{"formula": "A15 PtTi₃", "xc": "TASK", "density of states within about 0.4 eV of the Fermi level [states/eV per atom]": 1.073}
{"formula": "In₇GeN₆As₂", "sg": "Pmm2, orthorhombic", "case": "large pair separation", "xc": "r²SCAN+D3(BJ)", "density of states within about 0.4 eV of the Fermi level [states/eV per atom]": 0.110}
{"formula": "intermetallic Au₂Ag₃", "sg": "C2/m, monoclinic", "xc": "MS-B86bl", "density of states within about 0.4 eV of the Fermi level [states/eV per atom]": 0.264}
{"formula": "intermetallic Sr₂Ca₄La", "sg": "P3m1, trigonal", "xc": "r2SCAN", "density of states within about 0.4 eV of the Fermi level [states/eV per atom]": 1.325}
{"formula": "intermetallic TiAl₃", "sg": "I4/mmm, tetragonal", "case": "point defect Pt_Al (site 4 of 5), 4.17% Pt doping", "xc": "r2SCAN", "density of states within about 0.4 eV of the Fermi level [states/eV per atom]": 0.432}
{"formula": "intermetallic Sr₂MgAu₄In₃", "sg": "C222, orthorhombic", "xc": "HSE06", "density of states within about 0.4 eV of the Fermi level [states/eV per atom]": 0.429}
{"formula": "A15 PdV₃", "case": "point defect Ca_V, 16.7% Ca doping", "xc": "r2SCAN", "density of states within about 0.4 eV of the Fermi level [states/eV per atom]": 1.093, "spin polarisation near the Fermi level [%]": -2.14, "net spin moment of the cell [μB]": 0.731, "largest spin moment on one atom [μB]": 2.162}
{"formula": "MoSi2", "sg": "Pnma", "xc": "HISS", "density of states within about 0.4 eV of the Fermi level [states/eV per atom]": 0.054}
{"formula": "intermetallic Sr₃CaAl₈", "sg": "Cm, monoclinic", "xc": "r²SCAN-L", "density of states within about 0.4 eV of the Fermi level [states/eV per atom]": 0.490}
{"formula": "CsCl-type RuSi", "sg": "Pm3̄m, cubic", "xc": "HSE06", "density of states within about 0.4 eV of the Fermi level [states/eV per atom]": 0.102}
{"formula": "intermetallic Ba₂MgGa₇", "sg": "P4̄m2, tetragonal", "xc": "HISS", "density of states within about 0.4 eV of the Fermi level [states/eV per atom]": 0.225}
{"formula": "Sc₃PtC (scandium platinum carbide)", "sg": "Imma, orthorhombic", "xc": "r²SCAN-L", "density of states within about 0.4 eV of the Fermi level [states/eV per atom]": 0.843}
{"formula": "SnGe₆ (tin germanide)", "sg": "R3̄m, rhombohedral", "case": "neutral point defect V_Ge (site 3 of 6), 42-atom simulation cell", "xc": "HISS", "density of states within about 0.4 eV of the Fermi level [states/eV per atom]": 0.113}
{"formula": "Nb6IrSn", "sg": "Pm-3", "case": "Zn substituting for Sn, 1 in 4", "xc": "PBEsol", "density of states within about 0.4 eV of the Fermi level [states/eV per atom]": 1.004}
{"formula": "intermetallic Ag₅Al₇", "sg": "Pm, monoclinic", "case": "neutral point defect V_Ag (site 3 of 4), 24-atom simulation cell", "xc": "optB88-vdW", "density of states within about 0.4 eV of the Fermi level [states/eV per atom]": 0.312}
{"formula": "Al₂Hg₃ZnBa₂Ge₂", "sg": "C2, monoclinic", "xc": "PBEsol", "density of states within about 0.4 eV of the Fermi level [states/eV per atom]": 0.333, "energy of mixing from BaZn2AlGe and BaHg2AlGe in the Imm2 structure [meV/atom]": -15.44}
{"formula": "intermetallic Ir₃Pt", "sg": "P4/mmm, tetragonal", "case": "point defect Fe_Pt, substituted fraction x = 1/8", "xc": "BEEF-vdW", "density of states within about 0.4 eV of the Fermi level [states/eV per atom]": 1.126, "spin polarisation near the Fermi level [%]": 0.78, "net spin moment of the cell [μB]": 3.561, "largest spin moment on one atom [μB]": 3.024}
{"formula": "WMoCrC₃ (tungsten molybdenum chromium carbide)", "sg": "P6̄, hexagonal", "case": "point defect Ti_Cr, substituted fraction x = 1/6", "xc": "r²SCAN+rVV10", "density of states within about 0.4 eV of the Fermi level [states/eV per atom]": 0.319}
{"formula": "Co4N", "sg": "Pm-3m", "case": "Ir substituting for Co (12-fold site), 1 in 32", "xc": "AM05", "density of states within about 0.4 eV of the Fermi level [states/eV per atom]": 1.249, "spin polarisation near the Fermi level [%]": -71.12, "net spin moment of the cell [μB]": 49.74, "largest spin moment on one atom [μB]": 1.937}
{"formula": "CuAl2-type In₂Ag", "case": "point defect Al_Ag, substituted fraction x = 1/8", "xc": "AM05", "density of states within about 0.4 eV of the Fermi level [states/eV per atom]": 0.371}
{"formula": "NbRu3Co2Al4", "sg": "P4mm", "case": "neutral Al vacancy (site 3 of 4), 40-atom cell", "xc": "PBEsol", "density of states within about 0.4 eV of the Fermi level [states/eV per atom]": 0.790, "spin polarisation near the Fermi level [%]": -0.67, "net spin moment of the cell [μB]": 0.149, "largest spin moment on one atom [μB]": 0.029}
{"formula": "intermetallic Ta₃W₂Mo", "sg": "Pm, monoclinic", "case": "neutral point defect V_Ta (next to 5 Ta and 3 W), 36-atom simulation cell", "xc": "r²SCAN+D3(BJ)", "density of states within about 0.4 eV of the Fermi level [states/eV per atom]": 0.719}
{"formula": "MgIn2CuAl3Ge2", "sg": "Amm2", "xc": "HSE06", "density of states within about 0.4 eV of the Fermi level [states/eV per atom]": 0.305, "energy of mixing from Mg3CuAl3Ge2 and In3CuAl3Ge2 in the P-62m structure [meV/atom]": 14.02}
{"formula": "intermetallic Sr₃Au₂Al₇", "sg": "R3̄m, rhombohedral", "xc": "PBEsol", "density of states within about 0.4 eV of the Fermi level [states/eV per atom]": 0.417, "shear modulus (Hill average) [GPa]": 42.77, "Young's modulus (Hill average) [GPa]": 105.3, "elastic constant C11 [GPa]": 112.9, "elastic constant C12 [GPa]": 31.21, "elastic constant C13 [GPa]": 41.38}